{"compound": "SrSb3Te6", "space_group": "P21/m", "method": "r²SCAN+rVV10", "distance between the nearest antimony and tellurium atoms [Å]": 2.84, "distance between the nearest strontium and tellurium atoms [Å]": 3.33}
{"compound": "C₁₁H₁₅NO₂", "space_group": "P2₁", "method": "r²SCAN+rVV10", "distance between the nearest hydrogen and oxygen atoms [Å]": 0.98, "distance between the nearest hydrogen and nitrogen atoms [Å]": 1.01, "distance between the nearest carbon and hydrogen atoms [Å]": 1.08, "distance between nearest carbon atoms [Å]": 1.38, "distance between the nearest carbon and nitrogen atoms [Å]": 1.38}
{"compound": "Au₃O₂(CO₃)₂", "space_group": "P2₁/c", "method": "r²SCAN", "distance between the nearest carbon and oxygen atoms [Å]": 1.27, "distance between the nearest gold and oxygen atoms [Å]": 2.01}
{"compound": "ScI4", "space_group": "P-1", "method": "r²SCAN+rVV10", "distance between the nearest scandium and iodine atoms [Å]": 2.77, "distance between nearest iodine atoms [Å]": 2.87}
{"compound": "LiTiPdGa", "space_group": "F4̄3m", "method": "r²SCAN", "distance between the nearest lithium and gallium atoms [Å]": 2.64, "distance between the nearest titanium and palladium atoms [Å]": 2.64}
{"compound": "LiBaSF", "space_group": "P4/nmm", "method": "r²SCAN", "distance between the nearest lithium and sulfur atoms [Å]": 2.49, "distance between the nearest barium and fluorine atoms [Å]": 2.62}
{"compound": "Hg₃In₄Cl₄", "space_group": "Amm2", "method": "r²SCAN+rVV10", "distance between the nearest indium and chlorine atoms [Å]": 2.86, "distance between the nearest mercury and indium atoms [Å]": 3.23}
{"compound": "CaMgGe₂O₆", "space_group": "C2/c", "method": "r²SCAN", "distance between the nearest germanium and oxygen atoms [Å]": 1.70, "distance between the nearest magnesium and oxygen atoms [Å]": 1.98, "distance between the nearest calcium and oxygen atoms [Å]": 2.25}
{"compound": "HfTi5Fe6", "space_group": "Cmmm", "method": "r²SCAN", "distance between the nearest titanium and iron atoms [Å]": 2.53, "distance between the nearest hafnium and iron atoms [Å]": 2.60}
{"compound": "CoAsP", "space_group": "P2₁/c", "method": "r²SCAN", "distance between the nearest cobalt and phosphorus atoms [Å]": 2.19, "distance between the nearest arsenic and phosphorus atoms [Å]": 2.35}
{"compound": "Y₂CuIn₈", "space_group": "P4/mmm", "method": "r²SCAN", "distance between the nearest copper and indium atoms [Å]": 2.76, "distance between nearest indium atoms [Å]": 2.96, "distance between the nearest yttrium and indium atoms [Å]": 3.24}
{"compound": "Ca₂RhGe₂", "space_group": "C2/m", "method": "r²SCAN", "distance between the nearest rhodium and germanium atoms [Å]": 2.46, "distance between nearest germanium atoms [Å]": 2.60, "distance between the nearest calcium and germanium atoms [Å]": 2.97}
{"compound": "CsMnCl₃", "space_group": "Pm3̄m", "method": "r²SCAN+U+rVV10", "distance between the nearest manganese and chlorine atoms [Å]": 2.55, "distance between the nearest cesium and chlorine atoms [Å]": 3.60}
{"compound": "Ta2Ru6C", "space_group": "Fm-3m", "method": "r²SCAN", "distance between the nearest ruthenium and carbon atoms [Å]": 2.01, "distance between the nearest tantalum and ruthenium atoms [Å]": 2.78}
{"compound": "Sr₄BiAt₅", "space_group": "C2/m", "method": "r²SCAN+rVV10", "distance between the nearest strontium and bismuth atoms [Å]": 3.27, "distance between the nearest strontium and astatine atoms [Å]": 3.37}
{"compound": "Ca5Al2Bi6", "space_group": "Pbam", "method": "r²SCAN+rVV10", "distance between the nearest aluminum and bismuth atoms [Å]": 2.77, "distance between the nearest calcium and bismuth atoms [Å]": 3.17}
{"compound": "Hf5TaC4", "space_group": "C2/m", "method": "r²SCAN", "distance between the nearest hafnium and carbon atoms [Å]": 2.22, "distance between the nearest tantalum and carbon atoms [Å]": 2.26}
{"compound": "Na₂ZnInF₈", "space_group": "P2/m", "method": "r²SCAN", "distance between the nearest zinc and fluorine atoms [Å]": 1.83, "distance between the nearest indium and fluorine atoms [Å]": 2.01, "distance between the nearest sodium and fluorine atoms [Å]": 2.20}
{"compound": "C₈H₁₈N₈O₄S₂", "space_group": "P2₁/c", "method": "r²SCAN+rVV10", "distance between the nearest hydrogen and nitrogen atoms [Å]": 1.02, "distance between the nearest carbon and hydrogen atoms [Å]": 1.09, "distance between the nearest carbon and oxygen atoms [Å]": 1.25, "distance between the nearest carbon and nitrogen atoms [Å]": 1.32, "distance between the nearest carbon and sulfur atoms [Å]": 1.68}
{"compound": "FeCo₆Si₃", "space_group": "P2₁/m", "method": "r²SCAN", "distance between the nearest cobalt and silicon atoms [Å]": 2.33, "distance between the nearest iron and cobalt atoms [Å]": 2.40, "distance between nearest cobalt atoms [Å]": 2.41}
{"compound": "KTl₂Co₂F₇", "space_group": "C2", "method": "r²SCAN+U", "distance between the nearest cobalt and fluorine atoms [Å]": 2.02, "distance between the nearest thallium and fluorine atoms [Å]": 2.72, "distance between the nearest potassium and fluorine atoms [Å]": 2.84}
{"compound": "Li₂AgSbBr₆", "space_group": "R3", "method": "r²SCAN+rVV10", "distance between the nearest lithium and bromine atoms [Å]": 2.63, "distance between the nearest silver and bromine atoms [Å]": 2.78, "distance between the nearest antimony and bromine atoms [Å]": 2.79}
{"compound": "GaPuO₃", "space_group": "Pnma", "method": "r²SCAN+U", "distance between the nearest gallium and oxygen atoms [Å]": 1.96, "distance between the nearest plutonium and oxygen atoms [Å]": 2.37}
{"compound": "Ca₄Ga₃", "space_group": "R3̄m", "method": "r²SCAN", "distance between the nearest calcium and gallium atoms [Å]": 3.13}